| crystal | space group | theory | ΔHf [eV per atom] |
|---|---|---|---|
| BaCa2Sb2 | P-3m1 | PET-OMAD-S (machine-learned potential) | -1.06 |